First-principles data

Er$_{3}$Zn$_{4}$Si$_{4}$ (C2/m, #12); PBEsol; G-modulus: 57 GPa; elastic modulus: 140 GPa
Zr$_{5}$O$_{4}$ (I4/m, #87); r2SCAN; density: 7.23 g/cm^3; energy above the lowest-energy combination of other phases: 235 meV atom⁻¹; cohesive energy of the solid: 6.79 eV per atom; electronic density of states at the Fermi level N(E$_{F}$): 0.40 per eV per atom
ZnNiTcO$_{4}$ (C222$_{1}$, #20); r2SCAN+U; ΔE$_{f}$: -1.61 eV per atom
Sc$_{3}$O (P6$_{3}$22, #182); r2SCAN; total magnetic moment per atom: 0.00 μ_B/atom
Sr$_{2}$ThSi$_{4}$O$_{12}$ (P4/nbm, #125); r2SCAN; bulk modulus K: 128 GPa
ZnBe15Se16 (C2/m); r2SCAN; ΔE$_{f}$: -0.40 eV per atom
La4O4NF (P2/m); r2SCAN; total magnetic moment per atom: 0.00 μ_B/atom
Ge$_{5}$O(AsO$_{4}$)$_{6}$ (R-3c, #167); r2SCAN+rVV10; bulk modulus K: 66 GPa